Calculated properties

## aqueous [La(NH₃)(H₂O)₇]³⁺ ion, tetragonal antiprism in the singlet state
B3LYP-D4/C-PCM with no outer waters results
lanthanum–nitrogen bond distance for the ammine ligand: 2.710 Å
shortest La–O(aqua) bond length: 2.607 Å
greatest lanthanum–oxygen bond length to an aqua ligand: 2.653 Å